Calculated properties

1. SiC (No. 216), interstitial Si at the Si core of the 90° Shockley partial, Burgers vector 1/6⟨112⟩, line along ⟨110⟩, glide plane (111), core structure: glide set, with the double-period reconstruction, one defect per 12.3 Å of line: r2SCAN (remark: not checked against measurements; an electronic state is unsure) +2/0 charge-state transition energy at the dislocation core, referenced to the bulk valence band edge 1.24 eV, (+3/+2) transition level above the bulk valence band maximum for the defect in bulk material 1.28 eV, (+2/0) transition level above the bulk valence band maximum for the defect in bulk material 1.42 eV
2. GaN (P63mc), Co on Ga's site at the threading edge (a-type) dislocation, Burgers vector 1/3⟨11-20⟩, line along [0001], glide plane (1-100), core structure: 5/7 ring, one defect per 10.4 Å of line: r2SCAN (remark: not checked against measurements; an electronic state is unsure) +1/0 charge-state transition energy at the dislocation core, referenced to the bulk valence band edge 1.29 eV, (+1/0) transition level above the bulk valence band maximum for the defect in bulk material 0.14 eV, (0/-1) transition level above the bulk valence band maximum for the defect in bulk material 1.27 eV
3. Si (No. 227), Si-site Tl impurity at the 30-degree Shockley partial dislocation, Burgers vector 1/6⟨112⟩, line along ⟨110⟩, glide plane (111), core structure: glide set, with its core atoms paired along the line, one defect per 15.4 Å of line: r2SCAN (remark: not checked against measurements) 0/-1 charge-state transition energy at the dislocation core, referenced to the bulk valence band edge 0.32 eV, (0/-1) transition level above the bulk valence band maximum for the defect in bulk material 0.11 eV
4. InP (No. 216), substitutional Fe on the In site at the In-core 30° Shockley partial, Burgers vector 1/6⟨112⟩, line along ⟨110⟩, glide plane (111), core structure: glide set, with its core atoms paired along the line, one defect per 16.7 Å of line: r2SCAN (remark: not checked against measurements) (0/-1) transition level above the bulk valence band maximum for the defect in bulk material 0.71 eV